Simulation summary

Crystal  Space group  Case  Functional  Remark  ΔEf [eV]
Al₂NP  Pmn2₁  neutral vacancy on the N sublattice, 32-atom cell, from the pure elements  SevenNet-l3i5 (machine-learned potential)  -  3.67
La₆Rh₂CoPt  R3  neutral Co on the Rh site (next to 6 La and 1 Pt), 30-atom cell, from the pure elements  DFT-HSE06  doubtful: it includes the strain energy of another functional's geometry  2.50
TaTi₃C₄  Cmmm  neutral vacancy on the Ta sublattice, 48-atom cell, from the pure elements  MS-PBEl  doubtful: it includes the strain energy of another functional's geometry  7.59
V₂TaNbO₈  Immm  neutral vacancy on the vanadium sublattice, 36-atom cell, from the pure elements  r2SCAN+D3(BJ)  doubtful: the run may have ended in a false, metastable or unconverged electronic or spin state  4.45